Simulation summary

| formula | space group | theory | calculated bandgap energy [eV] |
|---|---|---|---|
| gamma-PdCl2 | P21/c | r2SCAN+rVV10 | 0.8 |
| Br3CsIn | Fm-3m, no. 225 | hybrid DFT (HSE06) | 1.3 |